DFT results

Crystal & Space group & Case & Theory & Remark & Result \\
\hline
rock-salt ZrN(001) surface & - & thickness t = 13.7 Å & PET-MAD-S 1.6 (machine-learned potential) & - & surface energy 1.41 J/m2 \\
2H-AgCoO2 & P63/mmc & (11-20) surface, 7.2 Å film & DFT (PBE) & - & calculated band gap 0.00 eV \\
hexagonal SrIn$_{2}$P$_{2}$ & P6$_{3}$/mmc, #194 & neutral vacant phosphorus site, 30-atom supercell, elemental reference states & DFT-LDA & doubtful: it includes the strain energy of another functional's geometry & formation energy 2.51 eV \\
tetragonal SrCaPb$_{2}$Ti$_{4}$O$_{12}$ & I4/mmm, #139 & - & r2SCAN meta-GGA & - & highest zone-centre vibration of the computed cell 836.3 cm⁻¹ \\